Relaxed structures from a DFT study of CH2 adsorbed on Rh(211) precovered with 7.5 CH3 per nm²

They can include metastable forms and reference structures, such as a clean host or a free molecule. Learned potentials proposed many of the starting structures, and made any amorphous part.

A slab (C9H26Rh72), relaxed in rev-vdW-DF2 with the first 36 atoms held:
107
Lattice="10.4379 0 0 -2.0876 10.227 0 0 0 25" pbc="T T F"
Rh 9.394 0.852 6
Rh 7.307 2.557 6
Rh 5.219 4.261 6
Rh 3.131 5.966 6
Rh 1.044 7.67 6
Rh -1.044 9.375 6
Rh 3.479 0 6.778
Rh 1.392 1.704 6.778
Rh -0.696 3.409 6.778
Rh 7.654 5.114 6.778
Rh 5.567 6.818 6.778
Rh 3.479 8.523 6.778
Rh 5.915 0.852 7.556
Rh 3.827 2.557 7.556
Rh 1.74 4.261 7.556
Rh -0.348 5.966 7.556
Rh 8.002 7.67 7.556
Rh 5.915 9.375 7.556
Rh 0 0 8.334
Rh 8.35 1.704 8.334
Rh 6.263 3.409 8.334
Rh 4.175 5.114 8.334
Rh 2.088 6.818 8.334
Rh 0 8.523 8.334
Rh 2.436 0.852 9.112
Rh 0.348 2.557 9.112
Rh 8.698 4.261 9.112
Rh 6.611 5.966 9.112
Rh 4.523 7.67 9.112
Rh 2.436 9.375 9.112
Rh 6.959 0 9.89
Rh 4.871 1.704 9.89
Rh 2.783 3.409 9.89
Rh 0.696 5.114 9.89
Rh -1.392 6.818 9.89
Rh 6.959 8.523 9.89
Rh 9.387 0.841 10.642
Rh 7.296 2.55 10.647
Rh 5.216 4.255 10.634
Rh -1.044 9.369 10.645
Rh 3.117 5.955 10.652
Rh 1.028 7.659 10.66
Rh 1.396 1.679 11.418
Rh 9.715 3.384 11.408
Rh 7.633 5.096 11.426
Rh 5.554 6.802 11.419
Rh 3.459 8.518 11.418
Rh 1.376 10.202 11.447
Rh 5.909 0.848 12.204
Rh 3.834 2.556 12.186
Rh 1.741 4.268 12.187
Rh -0.337 5.971 12.212
Rh 7.989 7.675 12.209
Rh 5.909 9.384 12.188
Rh 0.007 0.006 12.981
Rh 6.234 3.393 13.003
Rh 4.178 5.096 12.991
Rh 2.085 6.824 12.985
Rh -0.024 8.511 13.024
Rh 8.36 1.743 13.099
Rh 0.361 2.548 13.667
Rh 8.701 4.302 13.698
Rh 4.504 7.634 13.671
Rh 2.4 0.833 13.84
Rh 6.577 5.931 13.823
Rh 2.437 9.345 13.816
Rh 2.761 3.413 14.438
Rh 6.925 8.492 14.426
Rh 7.012 0.014 14.496
Rh 4.818 1.661 14.481
Rh 9.001 6.817 14.473
Rh 0.623 5.027 14.58
C 8.18 1.592 15.1
H 7.596 2.364 15.624
H 9.091 1.318 15.655
H 0.701 0.304 15.828
C 1.736 0.676 15.819
H 5.472 4.66 15.833
C 6.227 5.453 15.82
C 2.265 8.602 15.766
C 2.595 4.87 15.93
H 3.57 5.377 15.874
H 1.241 8.225 15.858
H 1.868 5.743 15.958
H 2.976 7.781 15.951
H 1.782 1.648 16.335
H 9.046 4.13 16.258
C -0.298 4.233 16.308
H 7.152 5.093 16.291
H 6.59 8.608 16.343
C 5.647 9.245 16.255
H 0.315 10.189 16.318
H 5.861 6.339 16.36
C -1.263 7.408 16.446
C 5.025 1.945 16.516
H 0.141 3.248 16.522
H 2.449 9.421 16.472
H -1.434 8.486 16.568
H 4.831 8.604 16.612
H 5.577 2.871 16.727
H -0.247 7.163 16.788
H 5.578 1.083 16.921
H 2.466 4.316 16.874
H 4.021 1.988 16.964
H 8.435 6.829 17.019
H 5.847 10.062 16.964
H -0.046 4.946 17.105

A slab (C9H26Rh72), relaxed in rev-vdW-DF2 with the first 36 atoms held:
107
Lattice="10.4379 0 0 -2.0876 10.227 0 0 0 25" pbc="T T F"
Rh 9.394 0.852 6
Rh 7.307 2.557 6
Rh 5.219 4.261 6
Rh 3.131 5.966 6
Rh 1.044 7.67 6
Rh -1.044 9.375 6
Rh 3.479 0 6.778
Rh 1.392 1.704 6.778
Rh -0.696 3.409 6.778
Rh 7.654 5.114 6.778
Rh 5.567 6.818 6.778
Rh 3.479 8.523 6.778
Rh 5.915 0.852 7.556
Rh 3.827 2.557 7.556
Rh 1.74 4.261 7.556
Rh -0.348 5.966 7.556
Rh 8.002 7.67 7.556
Rh 5.915 9.375 7.556
Rh 0 0 8.334
Rh 8.35 1.704 8.334
Rh 6.263 3.409 8.334
Rh 4.175 5.114 8.334
Rh 2.088 6.818 8.334
Rh 0 8.523 8.334
Rh 2.436 0.852 9.112
Rh 0.348 2.557 9.112
Rh 8.698 4.261 9.112
Rh 6.611 5.966 9.112
Rh 4.523 7.67 9.112
Rh 2.436 9.375 9.112
Rh 6.959 0 9.89
Rh 4.871 1.704 9.89
Rh 2.783 3.409 9.89
Rh 0.696 5.114 9.89
Rh -1.392 6.818 9.89
Rh 6.959 8.523 9.89
Rh 9.395 0.842 10.649
Rh 7.298 2.55 10.646
Rh 3.137 5.964 10.644
Rh 5.213 4.262 10.658
Rh 1.034 7.66 10.653
Rh -1.053 9.368 10.658
Rh 1.375 1.678 11.445
Rh 9.741 3.385 11.418
Rh 7.631 5.103 11.43
Rh 3.469 8.504 11.421
Rh 1.363 10.213 11.424
Rh 5.551 6.798 11.451
Rh 5.907 0.86 12.174
Rh 3.812 2.548 12.205
Rh 1.744 4.238 12.18
Rh -0.329 5.957 12.197
Rh 8.001 7.676 12.2
Rh 5.897 9.375 12.207
Rh 8.342 1.709 12.98
Rh 6.248 3.402 13.01
Rh 4.167 5.099 13.013
Rh 2.1 6.813 12.99
Rh -0.009 8.514 13.032
Rh 8.336 10.21 13.031
Rh 8.685 4.251 13.676
Rh 2.414 9.358 13.675
Rh 2.433 0.82 13.798
Rh 0.275 2.513 13.815
Rh 6.638 5.954 13.838
Rh 4.488 7.655 13.816
Rh 6.928 0.001 14.408
Rh 0.7 5.081 14.404
Rh -1.346 6.784 14.463
Rh 6.91 8.514 14.491
Rh 4.899 1.742 14.56
Rh 2.778 3.43 14.569
H 9.077 1.413 15.651
C 9.866 2.176 15.702
C 2.271 0.217 15.787
C 3.851 7.372 15.789
C 4.185 3.019 15.94
H 6.864 4.275 15.91
C 6.738 5.366 15.851
H 3.655 6.298 15.887
H -0.809 9.993 15.877
H 2.926 7.934 16.002
H 0.954 9.7 16.042
H 9.447 3.106 16.12
H 4.848 3.866 16.157
H 6.673 0.069 16.284
C 5.931 0.941 16.254
H 0.256 1.817 16.328
C 1.797 4.283 16.271
H 0.77 4.787 16.291
H 5.779 5.676 16.286
C -0.451 7.149 16.303
H 0.641 7.259 16.265
H 2.362 1.092 16.443
H 7.556 5.852 16.399
H 4.648 7.689 16.473
C 7.07 8.89 16.519
H -0.903 8.088 16.64
H 7.906 9.579 16.706
H 6.437 1.759 16.786
H 2.471 4.965 16.806
H 5.098 0.54 16.852
H 3.82 2.549 16.868
H 1.597 3.386 16.875
H 6.154 9.324 16.942
H -0.727 6.329 16.985
H 7.257 7.913 16.987

A slab (C9H26Rh72), relaxed in rev-vdW-DF2 with the first 36 atoms held:
107
Lattice="10.4379 0 0 -2.0876 10.227 0 0 0 25" pbc="T T F"
Rh 9.394 0.852 6
Rh 7.307 2.557 6
Rh 5.219 4.261 6
Rh 3.131 5.966 6
Rh 1.044 7.67 6
Rh -1.044 9.375 6
Rh 3.479 0 6.778
Rh 1.392 1.704 6.778
Rh -0.696 3.409 6.778
Rh 7.654 5.114 6.778
Rh 5.567 6.818 6.778
Rh 3.479 8.523 6.778
Rh 5.915 0.852 7.556
Rh 3.827 2.557 7.556
Rh 1.74 4.261 7.556
Rh -0.348 5.966 7.556
Rh 8.002 7.67 7.556
Rh 5.915 9.375 7.556
Rh 0 0 8.334
Rh 8.35 1.704 8.334
Rh 6.263 3.409 8.334
Rh 4.175 5.114 8.334
Rh 2.088 6.818 8.334
Rh 0 8.523 8.334
Rh 2.436 0.852 9.112
Rh 0.348 2.557 9.112
Rh 8.698 4.261 9.112
Rh 6.611 5.966 9.112
Rh 4.523 7.67 9.112
Rh 2.436 9.375 9.112
Rh 6.959 0 9.89
Rh 4.871 1.704 9.89
Rh 2.783 3.409 9.89
Rh 0.696 5.114 9.89
Rh -1.392 6.818 9.89
Rh 6.959 8.523 9.89
Rh 9.383 0.842 10.643
Rh 5.219 4.254 10.633
Rh -1.042 9.368 10.643
Rh 7.296 2.551 10.651
Rh 3.119 5.957 10.652
Rh 1.032 7.662 10.664
Rh 1.39 1.681 11.41
Rh 9.71 3.386 11.418
Rh 7.637 5.086 11.444
Rh 5.557 6.803 11.416
Rh 3.459 8.519 11.418
Rh 1.38 10.205 11.445
Rh 5.91 0.848 12.204
Rh 3.817 2.555 12.196
Rh 1.735 4.266 12.186
Rh -0.335 5.98 12.213
Rh 7.993 7.672 12.204
Rh 5.912 9.379 12.185
Rh 0.008 0.009 12.98
Rh 6.232 3.396 13.011
Rh 4.182 5.106 12.979
Rh 2.083 6.817 13.006
Rh -0.022 8.518 13.022
Rh 8.354 1.738 13.122
Rh 0.365 2.535 13.658
Rh 8.687 4.311 13.735
Rh 4.506 7.628 13.67
Rh 2.403 0.844 13.825
Rh 6.563 5.938 13.831
Rh 2.431 9.345 13.817
Rh 2.824 3.432 14.43
Rh 6.941 8.494 14.419
Rh 4.824 1.666 14.477
Rh 9.008 6.84 14.47
Rh 4.908 10.201 14.486
Rh 0.672 5.007 14.551
C 8.198 1.494 15.114
H 9.116 1.195 15.643
H 7.623 2.241 15.679
H 0.728 0.301 15.826
C 1.741 0.73 15.809
H 8.717 4.066 15.83
C 6.112 5.55 15.829
C 2.253 8.65 15.781
H 5.11 5.106 15.873
H 1.23 8.269 15.881
C -0.631 4.218 16.036
H 2.97 7.838 15.974
H 3.141 4.36 16.076
C 2.111 4.867 16.114
H 6.848 4.842 16.238
H 2.383 5.925 16.248
H 2.442 0.071 16.335
H 1.73 1.72 16.293
C 5.606 9.213 16.253
H -0.233 3.245 16.36
H 6.137 6.478 16.415
C -1.266 7.434 16.444
H 6.641 8.752 16.356
C 5.059 2.025 16.496
H 2.439 9.479 16.476
H -1.378 8.518 16.573
H 4.881 8.453 16.569
H 5.561 2.989 16.656
H -0.266 7.13 16.787
H 5.667 1.207 16.912
H -0.584 4.949 16.853
H 4.065 2.026 16.968
H 1.633 4.464 17.016
H 8.395 6.893 17.008
H 5.654 10.034 16.985

A slab (C9H26Rh72), relaxed in rev-vdW-DF2 with the first 36 atoms held:
107
Lattice="10.4379 0 0 -2.0876 10.227 0 0 0 25" pbc="T T F"
Rh 9.394 0.852 6
Rh 7.307 2.557 6
Rh 5.219 4.261 6
Rh 3.131 5.966 6
Rh 1.044 7.67 6
Rh -1.044 9.375 6
Rh 3.479 0 6.778
Rh 1.392 1.704 6.778
Rh -0.696 3.409 6.778
Rh 7.654 5.114 6.778
Rh 5.567 6.818 6.778
Rh 3.479 8.523 6.778
Rh 5.915 0.852 7.556
Rh 3.827 2.557 7.556
Rh 1.74 4.261 7.556
Rh -0.348 5.966 7.556
Rh 8.002 7.67 7.556
Rh 5.915 9.375 7.556
Rh 0 0 8.334
Rh 8.35 1.704 8.334
Rh 6.263 3.409 8.334
Rh 4.175 5.114 8.334
Rh 2.088 6.818 8.334
Rh 0 8.523 8.334
Rh 2.436 0.852 9.112
Rh 0.348 2.557 9.112
Rh 8.698 4.261 9.112
Rh 6.611 5.966 9.112
Rh 4.523 7.67 9.112
Rh 2.436 9.375 9.112
Rh 6.959 0 9.89
Rh 4.871 1.704 9.89
Rh 2.783 3.409 9.89
Rh 0.696 5.114 9.89
Rh -1.392 6.818 9.89
Rh 6.959 8.523 9.89
Rh 9.388 0.842 10.639
Rh 7.303 2.554 10.647
Rh 1.039 7.661 10.647
Rh 5.209 4.261 10.661
Rh 3.133 5.967 10.654
Rh -1.054 9.37 10.655
Rh 1.379 1.683 11.429
Rh 9.736 3.389 11.418
Rh 7.635 5.103 11.424
Rh 3.47 8.502 11.441
Rh 1.373 10.205 11.425
Rh 5.545 6.803 11.458
Rh 5.899 0.837 12.174
Rh 3.828 2.561 12.202
Rh 1.738 4.244 12.182
Rh -0.329 5.952 12.2
Rh 7.999 7.671 12.195
Rh 5.892 9.375 12.203
Rh 8.352 1.712 12.987
Rh 6.251 3.392 13.001
Rh 4.164 5.106 13.022
Rh 2.097 6.83 12.99
Rh -0.03 8.509 13.004
Rh 8.326 10.215 13.032
Rh 2.401 0.845 13.687
Rh 8.698 4.246 13.678
Rh 0.311 2.52 13.816
Rh 6.626 5.932 13.828
Rh 4.499 7.67 13.838
Rh 2.367 9.377 13.789
Rh 6.969 0.028 14.417
Rh 0.733 5.116 14.411
Rh 9.061 6.737 14.48
Rh 6.934 8.504 14.467
Rh 4.913 1.713 14.565
Rh 2.776 3.414 14.571
C 6.5 5.073 15.739
C 1.436 9.188 15.662
H 9.196 1.758 15.816
C -0.255 2.236 15.8
H 5.512 4.6 15.81
H 1.177 8.128 15.768
H 0.51 9.782 15.791
H 7.284 4.319 15.918
C 4.11 7.457 15.882
C 3.713 2.396 16.031
H 3.061 7.167 15.986
H 7.103 0.547 16.232
C 6.209 1.27 16.203
C 2.106 4.57 16.221
H 1.362 5.44 16.184
H 0.495 1.583 16.271
H -0.301 3.2 16.328
H 4.77 6.678 16.274
H 4.287 8.4 16.418
C 7.42 9.099 16.376
H 2.177 9.495 16.412
H 3.092 1.616 16.506
H 6.653 2.238 16.476
H 6.609 5.883 16.47
C -1.071 6.439 16.517
H 8.512 9.108 16.498
H 3.021 5.073 16.563
H 7.017 10.091 16.607
H 4.213 3.012 16.798
H -0.916 5.385 16.789
H -0.238 7.056 16.885
H 5.572 0.892 17.016
H 1.718 3.889 16.989
H 8.427 6.786 16.965
H 6.956 8.337 17.025

A slab (C9H26Rh72), relaxed in rev-vdW-DF2 with the first 36 atoms held:
107
Lattice="10.4379 0 0 -2.0876 10.227 0 0 0 25" pbc="T T F"
Rh 9.394 0.852 6
Rh 7.307 2.557 6
Rh 5.219 4.261 6
Rh 3.131 5.966 6
Rh 1.044 7.67 6
Rh -1.044 9.375 6
Rh 3.479 0 6.778
Rh 1.392 1.704 6.778
Rh -0.696 3.409 6.778
Rh 7.654 5.114 6.778
Rh 5.567 6.818 6.778
Rh 3.479 8.523 6.778
Rh 5.915 0.852 7.556
Rh 3.827 2.557 7.556
Rh 1.74 4.261 7.556
Rh -0.348 5.966 7.556
Rh 8.002 7.67 7.556
Rh 5.915 9.375 7.556
Rh 0 0 8.334
Rh 8.35 1.704 8.334
Rh 6.263 3.409 8.334
Rh 4.175 5.114 8.334
Rh 2.088 6.818 8.334
Rh 0 8.523 8.334
Rh 2.436 0.852 9.112
Rh 0.348 2.557 9.112
Rh 8.698 4.261 9.112
Rh 6.611 5.966 9.112
Rh 4.523 7.67 9.112
Rh 2.436 9.375 9.112
Rh 6.959 0 9.89
Rh 4.871 1.704 9.89
Rh 2.783 3.409 9.89
Rh 0.696 5.114 9.89
Rh -1.392 6.818 9.89
Rh 6.959 8.523 9.89
Rh 7.315 2.562 10.627
Rh 5.212 4.263 10.648
Rh 3.139 5.951 10.643
Rh -1.052 9.379 10.643
Rh 9.399 0.841 10.65
Rh 1.038 7.663 10.654
Rh 1.376 1.675 11.449
Rh 9.746 3.383 11.419
Rh 7.63 5.104 11.422
Rh 5.545 6.792 11.446
Rh 3.481 8.498 11.42
Rh 1.369 10.217 11.428
Rh 5.933 0.872 12.16
Rh 3.82 2.57 12.183
Rh 1.734 4.274 12.215
Rh -0.362 5.949 12.183
Rh 8 7.666 12.178
Rh 5.909 9.358 12.209
Rh 8.357 1.696 12.981
Rh 6.248 3.399 12.991
Rh 4.161 5.106 13.026
Rh 8.345 10.216 13.035
Rh 2.095 6.806 13.082
Rh -0.023 8.523 13.128
Rh 8.662 4.205 13.662
Rh 2.452 9.371 13.731
Rh 0.313 2.531 13.824
Rh 6.599 5.912 13.822
Rh 2.444 0.893 13.87
Rh 4.548 7.641 13.863
H -1.59 8.755 14.207
Rh 6.973 0.003 14.424
Rh 4.899 1.653 14.438
Rh 0.65 5.057 14.443
Rh 2.771 3.395 14.479
Rh 9.005 6.686 14.475
C 1.311 7.963 14.482
Rh 6.954 8.479 14.509
H 1.212 7.821 15.568
C -0.417 2.309 15.776
C 6.534 5.112 15.764
C 2.261 0.405 15.906
H 8.995 2.695 15.889
H 7.238 4.275 15.898
H 5.51 4.746 15.9
H 3.147 6.781 15.905
C 4.052 7.4 15.881
H 10.026 1.229 15.959
H -0.683 9.949 15.971
C 6.046 1.232 16.162
H 6.869 0.46 16.337
C -0.536 5.961 16.251
H 1.084 10.125 16.254
H 0.415 5.333 16.361
H 4.872 6.895 16.399
H 3.849 8.374 16.352
H 2.079 1.304 16.504
H 6.481 2.192 16.478
H 0.251 2.823 16.479
C 3.119 3.809 16.471
H 6.774 5.909 16.48
C 7.224 8.773 16.543
H 3.354 4.871 16.614
H 5.238 0.909 16.842
H 3.957 3.189 16.823
H 9.121 5.38 16.762
H -0.298 6.884 16.805
H 7.075 9.835 16.787
H 8.23 8.466 16.859
H 2.205 3.542 17.024
H 6.461 8.162 17.047
